optB88-vdW gives the (100) surface of tetragonal C2 Mn2 Sr1 in I4/mmm, #139 (5.3 Å film) a density of states within about 0.2 eV of the Fermi level of 0.698 states/eV per atom, a spin polarisation near the Fermi level of -32.61 % and a largest spin moment on one atom of 2.193 μB.

HSE06 gives a (110) slab of Ba1 In1 O5 Ta1 (about 11 Å thick (on the ordered crystal's own axes), with Pb for the outermost Ba) an ionization potential of 7.2 eV.

HSE06 gives the (10-10) surface of hexagonal B6 Nb2 Y1 in P6/mmm, #191 (4.7 Å film) (remark: doubtful: it includes the strain energy of another functional's geometry) a surface energy of 4.1 J/m².

r²SCAN+SOC predicts that the (010) surface of orthorhombic Au7 Ga2 Zn2 in Imm2, #44 (18.5 Å film) (remark: doubtful: it includes the strain energy of another functional's geometry) has a surface energy of 0.6 J/m².

RS-DDH+SOC predicts that a neutral aluminum-on-indium antisite defect (Al_In) (site 1 of 2) in orthorhombic Al1 In2 N7 Sc4 in Imm2, #44 (28-atom cell) has a theoretical widest gap near the Fermi level of 2.227 eV and a theoretical gap between filled and empty levels of 2.227 eV.

r²SCAN+D3(BJ) predicts that ZrTi2Sn2S10 in P3m1 has a lattice constant a of 3.571 Å and a lattice constant c of 29.10 Å.

WC predicts that tetragonal Al1 Ba1 In1 Pd2 in P4/nmm, #129 (remark: doubtful: it includes the strain energy of another functional's geometry) has a formation energy of -0.7 eV per atom.

PBEsol predicts that the (010) surface of monoclinic Mo3 Ta1 W1 in Cm, #8 (6.7 Å film) has a work function of 4.8 eV.

r²SCAN+SOC gives the (100) surface of tetragonal Cu1 Hf1 Pd1 Pt1 in I-4m2, #119 (5.9 Å film) a density of states within about 0.2 eV of the Fermi level of 0.782 states/eV per atom.

r²SCAN+rVV10 predicts that the (11-20) surface of trigonal Co2 La6 Rh1 in P-31m, #162 (7.0 Å film) has a surface energy of 1.0 J/m².

r2SCAN gives copper substituting for platinum (Cu_Pt) in tetragonal Ga4 Pt1 Ru2 in I4/mmm, #139 (1 in 4) a lattice constant a of 5.935 Å, a lattice constant c of 5.989 Å, a mean distance from the doped site to its 8 nearest neighbours of 2.523 Å and a change in volume per atom of -0.914 %.

HSE06 predicts that gold substituting for copper (Au_Cu) in chalcopyrite CuGaSe2 (1 in 10) (remark: doubtful: it includes the strain energy of another functional's geometry) has a substitution energy of 0.9 eV.

B1WC predicts that LaYO3 in P-6m2 has a theoretical band gap of 3.1 eV.

HISS+SOC gives the (100) surface of orthorhombic Rh2 Ti1 in Cmmm, #65 (7.6 Å film) a work function of 4.4 eV.

HSE06 gives the (11-20) surface of hexagonal Al1 C2 V4 Zn1 in P-6m2, #187 (7.2 Å film) a work function of 3.6 eV.

LDA gives oxygen substituting for nitrogen (O_N) (site 2 of 3) in monoclinic C2 N4 Sr1 Zn1 in P21/m, #11 (1 in 16) a theoretical gap between filled and empty levels of 0.345 eV.

WC gives MoN in P63/mmc a density of states within about 0.4 eV of the Fermi level of 0.452 states/eV per atom.

r²SCAN+rVV10 predicts that hexagonal Nb1 Ni6 V1 in P-6m2, #187 has a density of states within about 0.4 eV of the Fermi level of 0.736 states/eV per atom.

r2SCAN predicts that the (100) surface of tetragonal Au2 Sn2 Sr1 in P4/nmm, #129 (4.6 Å film) (remark: doubtful) has a density of states within about 0.2 eV of the Fermi level of 0.527 states/eV per atom.

r2SCAN gives the (11-20) surface of rhombohedral As4 B1 Ga2 In1 in R3m, #160 (9.8 Å film) an ionization potential of 4.9 eV.

TASK predicts that the (0001) surface of rhombohedral Al1 Co2 Fe2 in R-3m, #166 (12.4 Å film) has a density of states within about 0.2 eV of the Fermi level of 0.551 states/eV per atom, a spin polarisation near the Fermi level of -42.92 % and a largest spin moment on one atom of 3.140 μB.

r2SCAN predicts that cadmium substituting for bismuth (Cd_Bi) in monoclinic Bi2 O5 Sr2 in P21/c, #14 (1 in 8) has a lattice constant a of 7.240 Å, a lattice constant b of 6.996 Å, a lattice constant c of 6.222 Å, a mean distance from the doped site to its 4 nearest neighbours of 2.274 Å and a change in volume per atom of -0.642 %.

PBEsol gives K substituting for Ba (12-fold site) in Ba2Ta2O7 in Cmcm (1 in 8) (remark: doubtful: the moment doesn't fit the electron count, so bands are partly filled on this k-mesh) a net spin moment of the cell of 0.563 μB and a largest spin moment on one atom of 0.037 μB.

PBEsol predicts that Te substituting for P in V5P3 in P63/mcm (1 in 12) has a substitution energy of 3.7 eV.

r2SCAN gives iridium substituting for vanadium (Ir_V) in orthorhombic Ca1 O5 V2 in Pmmn, #59 (1 in 8) (remark: doubtful: it includes the strain energy of another functional's geometry) a substitution energy of 7.7 eV.

N12 predicts that the (100) surface of tetragonal Ga2 Mg1 N4 Si1 in I-42m, #121 (9.1 Å film) has an ionization potential of 5.7 eV.

r2SCAN predicts that tetragonal Ca1 H1 Mg1 P1 in P4/nmm, #129 has a volume of 17 Å³ per atom.

HSE06 predicts that carbon substituting for boron (C_B) in orthorhombic B1 Nb1 Pt1 in Cmcm, #63 (1 in 10) has a density of states within about 0.4 eV of the Fermi level of 0.297 states/eV per atom.

r2SCAN predicts that ruthenium substituting for manganese (Ru_Mn) in rock salt MnN in Fm-3m, #225 (1 in 16) (remark: not the ground state) has a density of states within about 0.4 eV of the Fermi level of 0.395 states/eV per atom, a spin polarisation near the Fermi level of 46.22 %, a net spin moment of the cell of 57.68 μB and a largest spin moment on one atom of 3.546 μB.

SG4 predicts that niobium substituting for titanium (Nb_Ti) in cubic Co7 Ge6 Ti4 in Im-3m, #229 (1 in 8) has a substitution energy of 0.8 eV.

LDA predicts that a neutral vacancy on the carbon sublattice (V_C) in rhombohedral C1 I2 Y2 in R-3m, #166 (35-atom cell) has a largest spin moment on one atom of 0.000 μB.

PBEsol predicts that orthorhombic ordered AlP0.5Sb0.5 in Fdd2, #43 has a theoretical band gap of 1.1 eV.